| Compound | Case | Functional | Remark | Bader charge of the attacked Na [e] | Bader charge of the leaving O [e] | Bader charge of the molecule's attacking H [e] | Bader charge of the transferred H [e] |
|---|---|---|---|---|---|---|---|
| a-Na2Si2O5 | reaction Na-O + H2 → Na-H + H-O of one molecule with one Na-O bond, representative Na–O bond of 2.23 Å, attacked Na 5-coordinated by O, leaving O bonded to 1 Si and 3 Na at 97°, 97° and 134° to the bond, transition state | r2SCAN+rVV10 | a learned potential made the glass; other bonds change too; the attacked bond doesn't fully break | 0.84 | -1.46 | -0.75 | 0.61 |